Simulation summary

Experiment gives CaTiO3 (Pnma) a size of the birefringence of 0.017 (perovskite, at 589 nm) and a refractive index of 2.38 (perovskite, orthorhombic, at 589 nm). According to r2SCANh, of the electrons alone, at long wavelengths, orthorhombic CaTiO$_{3}$ [Pnma] has a birefringence of 0.010 and a refractive index of 2.286. At the r²SCAN level, Hf$_{2}$Cr$_{2}$C$_{3}$ [C2/m] (spin-paired calculation) shows a volume of 11.6 Å³ per atom. At the r²SCAN level, ZnIn$_{2}$SnP$_{4}$ [I$\bar{4}$] (temperature: 600, carriers: electrons, doping: 19) shows a ratio of the best axis's peak power factor with electrons at 600 K by AMSET to the worst axis's at that doping of 1.3, a peak figure of merit with electrons at 600 K for an assumed lattice of 0.46, an electrons' deformation potential of 6.2 eV and an electronic permittivity, as AMSET was given it of 10.1. According to r2SCAN+rVV10, a (11$\bar{2}$0)-oriented surface of calciotantite (CaTa$_{4}$O$_{11}$) has an ionization potential of 7.41 eV. According to r²SCAN, CaNiIn$_{2}$ [Cmcm] has a density of 6.40 g/cm³, an energy above competing phases of 2 meV/atom, a cohesive energy of 3.33 eV/atom and a states at Fermi level of 0.46 per eV per atom. According to r²SCAN, the (101) surface of Fe3Rh [P4/mmm] has a surface energy of 2.54 J/m². When CaMoO4 (I41/a) is measured, the bulk modulus is 80.5 GPa (single crystal, 298 K, Reuss value from single-crystal elastic constants). According to r²SCAN, scheelite-type CaMoO$_{4}$ [I4$_{1}$/a] has a bulk modulus of 85 GPa. At the r2SCAN+rVV10 level, Bi$_{2}$Si$_{3}$O$_{9}$ [P6$_{3}$/m] shows a bulk modulus of 67 GPa. According to r²SCAN, half-Heusler MgPtSb [F-43m] has a phonon-limited resistivity at 300 K along the best direction in r2SCAN of 11.69 μΩ cm, a ratio of the highest to the lowest resistivity by direction in r2SCAN of 1.00, a phonon-limited resistivity at 77 K by Ziman's formula in r2SCAN of 2.15 μΩ cm, a rise of the phonon-limited resistivity with temperature at 300 K in r2SCAN of 0.353 % per K, a Drude lifetime of the electrons at 300 K in r2SCAN of 10.6 fs and a plasma energy in r2SCAN of 6.28 eV. According to r2SCANh, hexagonal InGaO$_{3}$ [P6$_{3}$/mmc] has an electronic permittivity of 3.87, a lowest optical vibration at Γ of 88 cm⁻¹ and a highest vibration at Γ, with the longitudinal shift of 688 cm⁻¹. According to r²SCAN, PrGeO(0001) [R$\bar{3}$m] (remark: 4f levels left out) has an ionization potential of 2.93 eV. According to r2SCANh, of the electrons alone, at long wavelengths, ordered ZnSe$_{0.5}$S$_{0.5}$ [P$\bar{4}$m2] has a birefringence of 0.001 and a refractive index of 2.371. According to r²SCAN, Mn$_{3}$CoSi$_{4}$ [R3] has a net magnetic moment of 0.78 μB per atom. According to r2SCAN, with independent particles, Mn$_{3}$Si [Fm$\bar{3}$m] has a film's extinction coefficient k at 365 nm of 3.58 and a film's refractive index n at 365 nm of 3.91. According to r2SCAN+U, CrSnSbO$_{6}$ [P4$_{2}$nm] (remark: without LO-TO splitting) has a highest zone-center phonon frequency of 782 cm⁻¹. At the r2SCAN+rVV10 level, Sc3ZrO [P4/mmm] shows a net magnetic moment of 0.00 μB per atom.